Compound; Space group; Case; Method; C44 [GPa]; Isotropic Poisson ratio (VRH); Speed of sound (longitudinal, polycrystalline) [km/s]; Polycrystalline shear wave velocity [km/s]; Debye temperature from elastic constants [K]
ZrTiGe2Se2; P4mm; in the ZrTiSi2Se2 lattice; DFT-r2SCAN; 84.10; 0.244; 5.444; 3.166; 402.5